Crystal & Case & Functional & Remark & Result \\
\hline
Si(111)(2×2) + 10.4 Cl/nm², adsorbed on the bare adatom–rest-atom surface & 1.53 nm² cell & r2SCAN+rVV10 & a rebuilt layer, which a real surface needn't reach; from a provisional projection & mean ICOHP of the intact Si–Si back bonds before modification, for surface Si bonded to 1 Cl of the added atoms -5.14 eV; final-state average ICOHP of the unbroken back bonds to Si of surface Si atoms having 1 added Cl neighbours -5.51 eV \\
monolayer-H-terminated 4H-SiC(000-1), one H per surface C atom, after adsorbing 6.1 H per nm² & 0.98 nm² cell & r2SCAN+rVV10 & a rebuilt layer, which a real surface needn't reach; from a provisional projection; on the hexagonally stacked one of this polytype's two terraces & initial-state average ICOHP of the back bonds to Si left unbroken, for surface C that gains 1 added H neighbors -7.24 eV; final-state average ICOHP of the unbroken back bonds to Si of surface C atoms having 1 added H neighbors -7.38 eV \\
β-Si3N4(0001) bearing 6.0 OH and 6.0 NH per nm², following the adsorption of 4.0 HCl per nm² & 1.50 nm² cell & r2SCAN+rVV10 & a rebuilt layer, which a real surface needn't reach; from a provisional projection; the starting surface has a lower form & initial-state average ICOHP of the back bonds to Si left unbroken, for surface N that gains 1 added H neighbors -8.28 eV; final-state average ICOHP of the unbroken back bonds to Si of surface N atoms having 1 added H neighbors -7.05 eV \\